Task: estimate the HSE06 result for LaNi7O12 (space group Im-3, #204) (at 9 GPa).
Answer: max. atomic spin moment ms 1.096 Bohr magnetons